DFT results

ferrous iodide (space group P-3m1, no. 164), two-dimensional structure, 4 layers / DFT-r2SCAN (remark: not the ground state) / magnetization M 1.33 μB per atom
TiHfZr2Pb4O12 (space group Amm2, no. 38) / DFT-PBEsol (remark: doubtful) / hole effective mass (harmonic mean over directions) 0.537 m₀
Mg3HgS3Se (11-20) surface (space group P3m1, no. 156), 4.1 Å film / DFT-PBE / average nearest-neighbour interatomic distance 2.480 Å / distance between the top and bottom atomic planes of the slab 2.248 Å / shortest interatomic distance 2.348 Å
CaF2-type cobalt disilicide (311) surface, 9.6 Å film / revPBE (remark: doubtful: it includes the strain energy of another functional's geometry) / surface energy γ 1.86 J m⁻²
WNbS4 (space group P-6m2, no. 187), Sb_S defect (next to 3 Nb), 6.25% Sb / optB88-vdW / electronic density of states near the Fermi level (within about 0.4 eV) 0.364 states/eV per atom
GeSb2Se4 (space group R3m), sheet, 1 layer / optB86b-vdW (remark: doubtful) / ionization energy 5.00 eV
BeZn2S3 (space group P3m1), In substituting for Zn (site 2 of 2), 12.5% In / r2SCANh (remark: doubtful) / total magnetic moment per cell 0.500 μ_B / largest local spin magnetic moment μ_spin 0.141 μ_B
IrRu (space group P-6m2, no. 187), neutral V_Ru defect, 36-atom cell / DFT (LDA) / mean outward displacement of first-shell atoms from the defect site -0.014 Å / largest host-atom relaxation distance 0.043 Å
GeSiC2 (space group P3m1, no. 156), neutral C_Si defect (site 2 of 2), 32-atom cell, from the pure elements / DFT-r2SCAN (remark: doubtful: it includes the strain energy of another functional's geometry) / defect formation energy 4.59 eV
SnPb3 (space group P63/mmc, no. 194) / DFT-PBEsol / electronic density of states near the Fermi level (within about 0.2 eV) 0.505 states/eV per atom
Zn2Ni3O8 (space group P63mc, no. 186), N_O defect (next to 3 Ni), 1 in 16 / DFT-r2SCAN / total magnetic moment per cell 0.996 μ_B / largest local spin magnetic moment μ_spin 0.420 μ_B
1T-SnSe2 (space group P-3m1), sheet, 5 layers / DFT (LDA) / electron affinity (EA) 5.48 eV [expt.: SnSe2 (P-3m1): electron affinity = 5.18 eV (n-type)]